{"formula": "ZnMg5STe5", "sg": "P3m1", "xc": "HSE06", "calculated band gap Eg [eV]": 2.43}
{"formula": "Ni2RhCr", "sg": "I-4m2", "xc": "MACE-MPA-0 (machine-learned potential)", "volume [Å³/atom]": 12.1}
{"formula": "GaIn3P4", "sg": "R-3m", "case": "at 6 GPa", "xc": "MACE-MPA-0 (machine-learned potential)", "volume [Å³/atom]": 18.8}
{"formula": "MoCu2Se4", "sg": "Fmm2", "xc": "HSE06", "calculated band gap Eg [eV]": 1.56}
{"formula": "Pd7Ge", "sg": "Fm-3m", "xc": "AM05", "polycrystalline Poisson's ratio ν (Hill average)": 0.377, "polycrystalline longitudinal sound velocity [km/s]": 4.872, "isotropic aggregate VS [km/s]": 2.162, "Debye temperature from elastic constants [K]": 298.3}
{"formula": "CH3SiNO", "sg": "Pnma", "case": "(001) biaxial strain, ε = -2%", "xc": "HSE06+D3", "volume [Å³/atom]": 12.9}
{"formula": "Ag4SnSb", "sg": "P4mm", "xc": "HSE06", "volume [Å³/atom]": 20.9}
{"formula": "Ag8Ta", "sg": "I4/mmm", "case": "(001) biaxial strain, ε = +0.8%", "xc": "PBEsol", "volume [Å³/atom]": 16.8}
{"formula": "Sn3Pb3S4Se2", "sg": "P3m1", "case": "-2% uniaxial strain parallel to [11-20]", "xc": "MACE-MPA-0 (machine-learned potential)", "strain energy per atom [meV atom⁻¹]": 1.423, "uniaxial stress (tension positive) [GPa]": -0.828}
{"formula": "NbGaBa2O6", "sg": "P4/mmm", "case": "-0.8% uniaxial strain parallel to [100]", "xc": "HSE06", "remark": "doubtful", "hole effective mass (harmonic mean over directions) [m_0]": 1.424}
{"formula": "Hf3MoCo2Ge3", "sg": "Amm2", "xc": "SevenNet-0 (machine-learned potential)", "remark": "without LO-TO splitting", "maximum zone-center phonon frequency (no LO-TO splitting) [cm^-1]": 249}
{"formula": "Zn4N", "sg": "Pm-3m", "xc": "HSE06", "density of states within about 0.2 eV of the Fermi energy [states/eV per atom]": 0.227}